r²SCAN shifted to the HSE06 gap run on Li2PdRh2O6 (C2/m) finished: refractive index at 589 nm (perpendicular to the ab plane) = 2.48, refractive index at 589 nm (along a) = 3.37, refractive index at 589 nm (along b) = 3.52
r²SCAN+U+rVV10 run on Rb2LiMnCl5 (Cmc21) finished: electrons per atom (filled shells, Rb 4p) = 6.0, band centre from the valence band top (filled shells, Rb 4p) = -8.83 eV, electrons per atom (filled shells, Mn 3d) = 5.2, band centre from the valence band top (filled shells, Mn 3d) = -2.79 eV, electrons per atom (filled shells, Cl 3p) = 5.7, band centre from the valence band top (filled shells, Cl 3p) = -1.76 eV
r²SCAN+SOC run on C15H8F3NO2 (Cc, #9) finished: valence spin splitting = 0.00 meV, conduction spin splitting = 0.00 meV
r²SCAN+rVV10 run on CsRbMoSe4 (P21/m) finished: mean Bader basin volume (Cs) = 38.1 Å³, mean Bader basin volume (Rb) = 27.7 Å³, mean Bader basin volume (Mo) = 16.4 Å³, mean Bader basin volume (Se) = 39.6 Å³
r²SCAN+U shifted to the HSE06 gap run on BaYb2NiO5 (Immm) finished: refractive index at long wavelengths = 2.00, electronic permittivity = 4.01, refractive index at 589 nm = 2.06, birefringence at long wavelengths = 0.080, birefringence at 589 nm = 0.105, Abbe number = 23
DFT-r2SCAN run on La3NiCu3 (Imm2) finished: mean Bader charge (La) = 1.23 e, mean Bader charge (Ni) = -0.87 e, mean Bader charge (Cu) = -0.94 e
r²SCAN+rVV10 run on K3CeZr2Se6 (C2/m) finished: net magnetic moment = 0.00 μB per atom
DFT-r2SCAN run on La6RhIr2 (C2/c, #15) finished: formation energy = -0.63 eV per atom
r²SCAN+rVV10 run on Na2AgYBr6 (R3) finished: volume = 29.2 Å³ per atom
DFT-r2SCAN run on BiRuSe (P21/c, #14) finished: energy above hull = 0.0 meV/atom, cohesive energy = 4.00 eV/atom, density = 10.15 g/cm³, formation energy with spin-orbit coupling = -0.269 eV/atom
DFT-r2SCAN run on Sr2PtGaN (P21/m, #11) finished: resistivity times mean free path along worst axis = 58.9 ×10⁻¹⁶ Ω m²
DFT-r2SCAN run on Hf3Pd12Ag (P4/mmm, #123) finished: states at the Fermi level per eV per atom of its element (Hf 5d) = 0.23, states at the Fermi level per eV per atom of its element (Pd 4d) = 0.20, states at the Fermi level per eV per atom of its element (Ag 4d) = 0.11
DFT-r2SCAN run on Y2CoInC (P4/mmm, #123) finished: net magnetic moment = 0.00 μB per atom
DFT-r2SCAN run on La2GeSi3 (Fmmm) finished: plasma frequency = 5.02 eV, rms Fermi velocity = 5.70 ×10⁵ m/s, resistivity times mean free path = 11.9 ×10⁻¹⁶ Ω m², lowest plasma frequency = 3.49 eV, highest plasma frequency = 5.89 eV, resistivity times mean free path along best axis = 8.90 ×10⁻¹⁶ Ω m²
DFT-r2SCAN run on La2P4O13 (C2/c) finished: energy above hull = 10 meV/atom, cohesive energy = 5.97 eV/atom, density = 3.67 g/cm³
DFT-r2SCAN run on VRu3Ir (P21/m) finished: sizes of spin moments (with spin-orbit coupling, V) = 0.55 μB, net spin moment (with spin-orbit coupling) = 0.43 μB per formula unit
DFT-r2SCAN run on Pd5Se8 (F-43m, #216) finished: wavelength (dip in reflectance) = 520 nm, reflectance (dip in reflectance) = 48 %
r²SCAN+rVV10 run on C12H10N4 (P21/c, #14) finished: elastic constant (C44) = 7.7 GPa, elastic constant (C55) = 3.9 GPa, elastic constant (C66) = 5.1 GPa, elastic constant (C15) = 0.6 GPa, elastic constant (C25) = 1.7 GPa, elastic constant (C35) = 8.4 GPa
r²SCAN+rVV10 run on C12H12ClCuN5O6 (P-1, #2) finished: calculated least direct gap = 1.92 eV
r²SCAN+SOC run on ordered Sr0.5Ca0.5AlSiN3 (P1, #1) finished: valence spin splitting = 1 meV, conduction spin splitting = 0.00 meV
DFT-r2SCAN run on CrNi5Rh2 (Pbam, #55) finished: field gradient Vzz (Cr) = 2.12 ×10²¹ V/m², field gradient's asymmetry (Cr) = 0.03, quadrupole coupling size (Cr) = 7.67 MHz, highest NQR line (Cr) = 3.84 MHz, field gradient Vzz (Rh) = -3.21 ×10²¹ V/m², field gradient's asymmetry (Rh) = 0.06
r²SCAN+U run on NaV2O4 (C2/c) finished: hole mass (along c) = 1.0 m_e, hole mass (along b) = 4.2 m_e, hole mass (normal to the bc plane) = 6.2 m_e
DFT-r2SCAN run on BaCu2Al2 (I4/mmm, #139) finished: plasma frequency = 5.06 eV, rms Fermi velocity = 6.52 ×10⁵ m/s, resistivity times mean free path = 13.7 ×10⁻¹⁶ Ω m², lowest plasma frequency = 3.66 eV, highest plasma frequency = 5.63 eV, resistivity times mean free path along best axis = 11.4 ×10⁻¹⁶ Ω m²
DFT-r2SCAN run on Rh5Pt4 (I4/mmm) finished: states at the Fermi level per eV per atom of its element (Rh 4d) = 1.93, states at the Fermi level per eV per atom of its element (Pt 5d) = 1.17
DFT-r2SCAN run on Ag6MoF12 (R-3, #148) finished: site moments (Ag) = -0.11 μB, site moments (Mo) = 0.54 μB
r²SCAN+rVV10 run on Ba6Sb2PI3 (C2/m, #12) finished: mean Bader basin volume (Ba) = 31.1 Å³, mean Bader basin volume (Sb) = 58.7 Å³, mean Bader basin volume (P) = 46.1 Å³, mean Bader basin volume (I) = 57.2 Å³
DFT-r2SCAN run on Sr5CaMg6 (Immm, #71) finished: unscreened plasma energy of free electrons = 4.16 eV, least unscreened plasma energy over polarisations = 3.93 eV, lowest plasmon = 9.31 eV, plasmonic quality −ε1/ε2 at 633 nm = 0.39, sunlight absorbed by an opaque piece = 34 %, daylight through a 10 nm film = 38 %
r²SCAN+rVV10 shifted to the HSE06 gap run on LaMg3As3 (P63/mmc) finished: refractive index at long wavelengths = 2.96, electronic permittivity = 8.75, refractive index at 589 nm = 3.74, birefringence at long wavelengths = 0.029, birefringence at 589 nm = 0.204, onset of direct absorption at 1 per μm = 2.00 eV
DFT-r2SCAN run on TaNbVRh (P4mm, #99) finished: states at the Fermi level = 0.70 per eV per atom
DFT-r2SCAN run on Ag5Au2Zn (Pbam, #55) finished: mean Bader basin volume (Ag) = 16.4 Å³, mean Bader basin volume (Au) = 20.1 Å³, mean Bader basin volume (Zn) = 12.8 Å³
DFT-r2SCAN run on Na3Si17 (Fd-3m) finished: states at the Fermi level per eV per atom of its element (Si 3p) = 0.19
r²SCAN+rVV10 run on Ba2SnGeN (P21/m, #11) (remark: metallic, and in good metals electrons carry most of the heat) finished: bulk over shear modulus = 1.75, longitudinal sound speed = 3.71 km/s, transverse sound speed = 2.11 km/s, mean sound speed = 2.35 km/s, Debye temperature = 228 K, minimum lattice thermal conductivity = 0.47 W/(m K)